Computed values

r²SCAN+rVV10 with PBEsol's Born charges and ε∞ run on rutile-type TiO2, (110) film at 0% biaxial strain, space group P42/mnm, the ideal rutile cell's axes a ≤ b, single domain at 0 K and fixed strain (remark: this method missed its lab check; undoped rutile TiO2 comes out much too soft) finished: permittivity between fields of ±1 MV/cm (normal to the film) = 193, polarization induced by 1 MV/cm (normal to the film) = 17.04 μC/cm², energy density stored at 1 MV/cm (normal to the film) = 7.27 J/cm³
GGA-PBEsol run on perovskite polymorph of KNbO3, (001) film at +2% biaxial strain, space group Amm2, pseudocubic axes a ≤ b, single domain at 0 K and fixed strain (remark: the same calculation in r2SCAN+rVV10 missed its lab check; the cell is polar, so this may be a frozen ferroelectric's response) finished: permittivity between fields of ±1 MV/cm (normal to the film) = 92.4, polarization induced by 1 MV/cm (normal to the film) = 8.09 μC/cm², energy density stored at 1 MV/cm (normal to the film) = 3.84 J/cm³
LDA run on perovskite SrTiO3 with 1 Zr for Ti in 4 formula units, (001) film at 0% biaxial strain, space group P1, pseudocubic axes a ≤ b, single domain at 0 K and fixed strain (remark: the same calculation in r2SCAN+rVV10 missed its lab check; for one orientation of the dopants; the cell is polar, so this may be a frozen ferroelectric's response; its symmetry isn't settled; omits the quantum motion that keeps real SrTiO3 non-polar) finished: permittivity between fields of ±1 MV/cm (normal to the film) = 69.9, polarization induced by 1 MV/cm (normal to the film, in the stiffer sense) = 4.61 μC/cm², energy density stored at 1 MV/cm (normal to the film, in the stiffer sense) = 2.22 J/cm³